Formula & Symmetry & Case & Method & Result \\
\hline
MgVGeO$_{5}$ & P-1 & - & PBE+U & volume 10.9 Å³/atom \\
La$_{2}$GeBr$_{2}$ & - & 2D sheet, +0.8% biaxial strain in its plane & LDA & ionization energy 4.83 eV \\
BiSbS$_{2}$I$_{2}$ & Pmn2$_{1}$ & +1.5% uniaxial strain along [100] & PBE+D3(BJ) & volume 29.5 Å³/atom \\
Ag5CdSn2 & Pmm2 & +1% uniaxial strain along [100] & PET-MAD-S 1.6 (machine-learned potential) & volume 19.5 Å³/atom \\